Compound & Method & Remark & Result \\
\hline
Cmcm Sr3Sn2O7(100) on Pnma SrSnO3(010) & r2SCAN+rVV10 with HSE06 band edges & - & VBO (Sr$_3$Sn$_2$O$_7$ − SrSnO$_3$) -0.0418 eV; CBO (Sr$_3$Sn$_2$O$_7$ − SrSnO$_3$) 0.515 eV \\
orthorhombic CaCl$_2$(010)/hexagonal MoTe$_2$(0001) interface, fit 2 & r2SCAN+rVV10 with HSE06 band edges & - & VBO (CaCl$_2$ − MoTe$_2$) -3.26 eV; CBO (CaCl$_2$ − MoTe$_2$) 2.57 eV \\
rhombohedral RbTbS$_2$(0001)/trigonal MgI$_2$(0001) interface & r2SCAN+rVV10 with HSE06 band edges & 4f levels left out & VBO (RbTbS$_2$ − MgI$_2$) 3.79 eV; CBO (RbTbS$_2$ − MgI$_2$) 2.77 eV \\
rhombohedral NaHoS$_2$(0001)/rhombohedral Al$_2$O$_3$(0001) interface & r2SCAN+rVV10 with HSE06 band edges & 4f levels left out & VBO (NaHoS$_2$ − Al$_2$O$_3$) 1.15 eV; CBO (NaHoS$_2$ − Al$_2$O$_3$) -3.93 eV \\
cubic BeS(111)A/hexagonal MoTe$_2$(0001) interface, fit 2 & r2SCAN+rVV10 with HSE06 band edges & - & VBO (BeS − MoTe$_2$) -0.716 eV; CBO (BeS − MoTe$_2$) 2.15 eV \\
monoclinic Cu$_2$GeSe$_3$(010)/trigonal Si$_3$N$_4$(10$\bar{1}$0) interface & r2SCAN+rVV10 with HSE06 band edges & - & VBO (Cu$_2$GeSe$_3$ − Si$_3$N$_4$) 1.17 eV; CBO (Cu$_2$GeSe$_3$ − Si$_3$N$_4$) -4.49 eV \\
orthorhombic Pb$_3$O$_4$(100)/cubic InP(110) interface & r2SCAN+rVV10 with HSE06 band edges & - & VBO (Pb$_3$O$_4$ − InP) -0.336 eV; CBO (Pb$_3$O$_4$ − InP) 0.0240 eV \\
cubic BeSe(110)/tetragonal BaCu$_2$O$_2$(100) interface & r2SCAN+rVV10 with HSE06 band edges & - & VBO (BeSe − BaCu$_2$O$_2$) -2.18 eV; CBO (BeSe − BaCu$_2$O$_2$) -1.43 eV \\
monoclinic Ga$_2$Se$_3$(010)/cubic C(110) interface & r2SCAN+rVV10 with HSE06 band edges & - & VBO (Ga$_2$Se$_3$ − C) 0.568 eV; CBO (Ga$_2$Se$_3$ − C) -2.68 eV \\
cubic KMgF$_3$(100)/cubic RuS$_2$(100) interface & r2SCAN+rVV10 with HSE06 band edges & - & VBO (KMgF$_3$ − RuS$_2$) -2.80 eV; CBO (KMgF$_3$ − RuS$_2$) 5.25 eV \\
cubic Si(100)/tetragonal SnO(001) interface & r2SCAN+rVV10 with HSE06 band edges & - & VBO (Si − SnO) -0.300 eV; CBO (Si − SnO) 0.573 eV \\
rock-salt KF(100)/orthorhombic Ta$_3$N$_5$(110) interface & r2SCAN+rVV10 with HSE06 band edges & - & VBO (KF − Ta$_3$N$_5$) -4.11 eV; CBO (KF − Ta$_3$N$_5$) 2.05 eV \\
P-3m1 SrMg2N2(10-11) on Fm-3m MnS(100) & r2SCAN+rVV10 with HSE06 band edges & - & VBO (SrMg$_2$N$_2$ − MnS) 0.0889 eV; CBO (SrMg$_2$N$_2$ − MnS) 0.215 eV \\
R-3m Ba3P2O8(0001) on Fm-3m ZrO2(111) & r2SCAN+rVV10 with HSE06 band edges & - & VBO (Ba$_3$P$_2$O$_8$ − ZrO$_2$) 2.38 eV; CBO (Ba$_3$P$_2$O$_8$ − ZrO$_2$) 4.44 eV \\
cubic PbSe(110)/perovskite CaSnO$_3$(100) interface & r2SCAN+rVV10 with HSE06 band edges & - & VBO (PbSe − CaSnO$_3$) 3.12 eV; CBO (PbSe − CaSnO$_3$) -0.775 eV \\
orthorhombic InGaN$_2$(100) [wurtzite (11-20)]/cubic CsBr(110) interface & r2SCAN+rVV10 with HSE06 band edges & - & VBO (InGaN$_2$ − CsBr) 1.44 eV; CBO (InGaN$_2$ − CsBr) -2.54 eV \\
hexagonal WS$_2$(0001)/α-Mg$_3$Sb$_2$(10$\bar{1}$1) interface & r2SCAN+rVV10 with HSE06 band edges & - & VBO (WS$_2$ − Mg$_3$Sb$_2$) -1.35 eV; CBO (WS$_2$ − Mg$_3$Sb$_2$) -0.366 eV \\
P-4m2 AlGaAs2(100) [zincblende (110)] on R3m BaTiO3(11-20) & r2SCAN+rVV10 with HSE06 band edges & - & VBO (AlGaAs$_2$ − BaTiO$_3$) 3.49 eV; CBO (AlGaAs$_2$ − BaTiO$_3$) 1.57 eV \\
Fm-3m NaBr(100) on Fd-3m Si(100) & r2SCAN+rVV10 with HSE06 band edges & - & VBO (NaBr − Si) -2.92 eV; CBO (NaBr − Si) 1.30 eV \\
orthorhombic GeS(001)/orthorhombic BaMgF$_4$(010) interface & r2SCAN+rVV10 with HSE06 band edges & - & VBO (GeS − BaMgF$_4$) 5.05 eV; CBO (GeS − BaMgF$_4$) -2.72 eV \\
trigonal La$_2$O$_3$(01$\bar{1}$1)/monoclinic BiVO$_4$(010) interface, fit 3 & r2SCAN+rVV10 with HSE06 band edges & - & VBO (La$_2$O$_3$ − BiVO$_4$) 0.153 eV; CBO (La$_2$O$_3$ − BiVO$_4$) 2.29 eV \\
Fm-3m AgBr(100) on Imma Zn2SnO4(010) [spinel (110)], fit 2 & r2SCAN+rVV10 with HSE06 band edges & - & VBO (AgBr − Zn$_2$SnO$_4$) 1.25 eV; CBO (AgBr − Zn$_2$SnO$_4$) 0.382 eV \\
R-3m KPrS2(0001) on P42/n Ag4SiO4(101) & r2SCAN+rVV10 with HSE06 band edges & 4f levels left out & VBO (KPrS$_2$ − Ag$_4$SiO$_4$) -0.240 eV; CBO (KPrS$_2$ − Ag$_4$SiO$_4$) 1.04 eV \\
tetragonal SnO$_2$(100)/α-Mg$_3$Sb$_2$(10$\bar{1}$1) interface & r2SCAN+rVV10 with HSE06 band edges & - & VBO (SnO$_2$ − Mg$_3$Sb$_2$) -3.69 eV; CBO (SnO$_2$ − Mg$_3$Sb$_2$) -1.35 eV \\
tetragonal CdSnAs$_2$(100)/cubic CoCr$_2$O$_4$(100) interface & r2SCAN+rVV10 with HSE06 band edges & - & VBO (CdSnAs$_2$ − CoCr$_2$O$_4$) 1.63 eV; CBO (CdSnAs$_2$ − CoCr$_2$O$_4$) -2.03 eV \\
monoclinic Bi$_2$O$_3$(10$\bar{1}$)/orthorhombic Cs$_2$S$_3$(010) interface & r2SCAN+rVV10 with HSE06 band edges & - & VBO (Bi$_2$O$_3$ − Cs$_2$S$_3$) -0.992 eV; CBO (Bi$_2$O$_3$ − Cs$_2$S$_3$) -0.349 eV \\
tetragonal ZnGeP$_2$(101)/cubic GaAs(110) interface & r2SCAN+rVV10 with HSE06 band edges & - & VBO (ZnGeP$_2$ − GaAs) 0.0203 eV; CBO (ZnGeP$_2$ − GaAs) 0.582 eV \\
orthorhombic Na$_3$AgO$_2$(110)/cubic BaZrO$_3$(100) interface & r2SCAN+rVV10 with HSE06 band edges & - & VBO (Na$_3$AgO$_2$ − BaZrO$_3$) 1.47 eV; CBO (Na$_3$AgO$_2$ − BaZrO$_3$) -0.914 eV \\
orthorhombic BaI$_2$(100)/monoclinic AlGa$_3$N$_4$(010) [wurtzite (11-20)] interface & r2SCAN+rVV10 with HSE06 band edges & - & VBO (BaI$_2$ − AlGa$_3$N$_4$) 0.0607 eV; CBO (BaI$_2$ − AlGa$_3$N$_4$) 0.225 eV \\
triclinic CaGe$_2$O$_5$(010)/tetragonal BiOF(001) interface & r2SCAN+rVV10 with HSE06 band edges & - & VBO (CaGe$_2$O$_5$ − BiOF) -0.814 eV; CBO (CaGe$_2$O$_5$ − BiOF) -0.347 eV \\
tetragonal HfO$_2$(101)/rhombohedral InSe(0001) interface & r2SCAN+rVV10 with HSE06 band edges & - & VBO (HfO$_2$ − InSe) -2.17 eV; CBO (HfO$_2$ − InSe) 3.01 eV \\
pyrochlore La$_2$Zr$_2$O$_7$(110)/rhombohedral PrAlO$_3$(11$\bar{2}$0) interface, fit 2 & r2SCAN+rVV10 with HSE06 band edges & 4f levels left out & VBO (La$_2$Zr$_2$O$_7$ − PrAlO$_3$) 0.355 eV; CBO (La$_2$Zr$_2$O$_7$ − PrAlO$_3$) 0.458 eV \\